r2SCAN run on O7Sn2Sr3 in Cmcm, No. 63, Ca dopant on a Sr site (Ca_Sr) (8-fold site), 1 out of 6 finished: a = 20.34 Å, lattice parameter b = 5.791 Å, lattice constant c = 5.712 Å, average distance from the dopant site to its 8 nearest neighbors = 2.653 Å, per-atom volume change ΔV/V0 = -1.272 %